{"compound": "trigonal RhZn15", "space_group": "P312, trigonal", "system": "neutral interstitial hydrogen atom (H_i), supercell of 48 atoms, under rhodium-rich conditions", "method": "r²SCAN", "defect formation enthalpy ΔHf [eV]": 0.78}
{"compound": "orthorhombic In3AlAs2Sb2", "space_group": "Amm2, orthorhombic", "method": "HSE", "calculated largest gap near EF [eV]": 0.409, "calculated electronic gap between occupied and empty levels [eV]": 0.409}
{"compound": "monoclinic Hf2ZrTiSe8", "space_group": "C2/m, monoclinic", "system": "isolated sheet, 2-layer", "method": "r2SCAN+D3(BJ)", "EA [eV]": 5.32}
{"compound": "monoclinic MgIrO4(0 0 1)", "space_group": "P21/c, monoclinic", "system": "slab thickness = 10.0 Å", "method": "GGA-PBEsol", "work function Φ [eV]": 5.75}